formula  symmetry  method  result
La4BCl4  #12  r²SCAN+rVV10  avg. Bader charge (La) 1.40 e; avg. Bader charge (B) -2.18 e; avg. Bader charge (Cl) -0.86 e
Ga3ZnPt4Ca2  #115  r²SCAN  E_form -0.93 eV per atom
Hf2Zr6Pd3Ag  P4/mmm  r²SCAN  CIELAB lightness L* 82; CIELAB a* 2; color parameter b* 2; metric chroma C*_ab 3
La2CaSb2  #127  r²SCAN+rVV10  CIELAB lightness L* 67; CIELAB a* 3; color parameter b* -4; metric chroma C*_ab 5
MgSbAsO6  P-31c  r²SCAN  magnitude of C_Q(Sb) 89.3 MHz; frequency of the uppermost Sb NQR line 26.8 MHz; V_zz at the As nucleus 1.79 ×10²¹ V/m²; (V_xx − V_yy)/V_zz at the As site 0.00; magnitude of C_Q(As) 13.5 MHz; frequency of the uppermost As NQR line 6.73 MHz
Ra2ScIrO6  Fm-3m  r²SCAN  net magnetic moment μ 0.20 Bohr magnetons per atom
ZnTlI3  #1  r²SCAN+rVV10  occupied I 5p band center relative to the valence band maximum -1.49 eV
ludwigite-type Ni2CrO5B  -  r²SCAN+U  maximum sphere-projected spin moment 2.44 μB; average spin splitting within 1 eV below the valence band maximum 0.009 eV; average spin splitting within 1 eV above the conduction band minimum 0.003 eV; energy difference E_non-AM − E_AM between the most stable non-altermagnetic and altermagnetic orders 2.9 meV per magnetic atom
CuPdLaGe2  #119  r²SCAN  reflectivity for light of wavelength 450 nm 42 %; reflectivity for light of wavelength 550 nm 44 %; reflectivity for light of wavelength 633 nm 46 %; reflectivity for light of wavelength 650 nm 47 %
ScCuTlSe3  #11  r²SCAN+rVV10  real permittivity ε′ at 633 nm 7.2; imaginary part of the dielectric function at 633 nm 1.9
Zr3Ir2Zn3  P-62m  r²SCAN  mean Bader atomic volume of zirconium 14.1 Å³; mean Bader atomic volume of iridium 23.7 Å³; mean Bader atomic volume of zinc 18.6 Å³
C17H15BrO2S  #2  r²SCAN+rVV10  mean Bader atomic volume of carbon 10.1 Å³; mean Bader atomic volume of hydrogen 6.5 Å³; mean Bader atomic volume of oxygen 16.3 Å³; mean Bader atomic volume of sulfur 15.8 Å³; mean Bader atomic volume of bromine 34.1 Å³